First-principles data

DFT (LDA) predicts that PdPt3SiGe3 (I4mm, No. 107) (remark: doubtful: it includes the strain energy of another functional's geometry) has a heat of formation of -0.47 eV/atom. DFT-PBEsol predicts that Ti2GeO6 (C2, No. 5) has a heat of formation of -2.58 eV/atom. DFT-PBE gives pyrite copper disulfide a heat of formation of -0.10 eV/atom. DFT-PBE gives Al2ZnO4 spinel (Fd-3m, No. 227) a heat of formation of -2.63 eV/atom. As measured, it has a formation enthalpy of -2071.1 kJ/mol (cubic, 298 K). MACE-MPA-0 (machine-learned potential) gives InAlO3 (R3c, No. 161) a heat of formation of -2.39 eV/atom. DFT (LDA) gives niobium monocarbide (P63/mmc, No. 194) (remark: doubtful: it includes the strain energy of another functional's geometry) a heat of formation of -0.45 eV/atom. In experiments on NbC (Fm-3m), the formation enthalpy is -140.7 kJ/mol (298 K). DFT (r2SCAN) gives chalcopyrite AgAlSe2 (I-42d) (remark: doubtful: it includes the strain energy of another functional's geometry) a heat of formation of -0.74 eV/atom. BLYP predicts that FePbGeTaO6 (F-43m, No. 216) (remark: doubtful) has a heat of formation of -1.75 eV/atom. DFT-PBE predicts that Cd3ZnTeSe3 (R3m, No. 160) has a heat of formation of -0.58 eV/atom. PET-OMAD-S (machine-learned potential) predicts that MoSiC2 (P-4m2) has a heat of formation of 0.36 eV/atom. DFT (LDA) predicts that MgHf2O5 (Cmcm, No. 63) (remark: doubtful: it includes the strain energy of another functional's geometry) has a heat of formation of -3.72 eV/atom. PET-MAD-S 1.6+D3(BJ) (machine-learned potential) predicts that ZnSnS3 (R3c, No. 161) has a heat of formation of -0.63 eV/atom.